We ran r2SCAN+rVV10 on Ho5NiBi2 [Pnma] and found that its crystal density is 10.21 g/cc, its E_compound − E_competing phases is -16 meV atom⁻¹ and its electronic DOS g(E_F) is 0.52 per eV per atom.
When monoclinic Rh7Sn3 [C2/m] is calculated with r2SCAN, the crystal density is 11.55 g/cc, the E_compound − E_competing phases is 29 meV atom⁻¹, the cohesive energy is 5.06 eV atom⁻¹ and the electronic DOS g(E_F) is 0.57 per eV per atom.